Calculated properties

Cd4SSe2Te in I-42m was studied in HISS+SOC, where its harmonic mean of the directional hole effective masses equals 0.303 m₀.
Ba2LiAgP2 in C2/m, No. 12 was studied in TASK (remark: doubtful), where its average electron effective mass equals 0.43 m₀.
Pb7Ge4Si in P3m1, No. 156 was studied in PBEsol (remark: without LO-TO splitting), where its highest-frequency Γ mode without LO–TO splitting equals 321 cm⁻¹.
Within HSE06, Zn3CdSSe2Te in Cm, No. 8 is found to have a formation energy from the elements of -0.78 eV atom⁻¹.
ordered Sn0.25Si0.75S2 in P-4, No. 81 was studied in PBEsol, where its static k value equals 8.5.
Within HSE06, Sr4Pd4SbAs3 in Imm2, No. 44 is found to have a calculated energy gap of 0.00 eV.
CuZrSe2 in P-3m1 was studied in r2SCAN+D3(BJ), where its formation energy from the elements equals -1.00 eV atom⁻¹.
Within rVV10, Ge3S4Te2 in P-3m1, No. 164 (on the lattice of Hf3S4Te2) (remark: without LO-TO splitting) is found to have a highest-frequency Γ mode without LO–TO splitting of 292 cm⁻¹.
Within r2SCAN+rVV10, AuTlBr4 in C2/m, No. 12 (-2.25% biaxial strain in the (010) plane) is found to have a min. optical phonon freq. at Γ (imag. as negative) of 41.71 cm⁻¹.
Within r2SCAN, Li2MgSnS4 in P2/m is found to have an average S-site bond length (6 nearest neighbors) of 2.624 Å.
B7N6Sb in R3m, No. 160 was studied in GFN1-xTB (tight binding), where its cell volume per atom equals 7.6 Å³ per atom.
Within r2SCAN, RbTlI2O6 in Pm (remark: without LO-TO splitting) is found to have a highest-frequency Γ mode without LO–TO splitting of 796 cm⁻¹.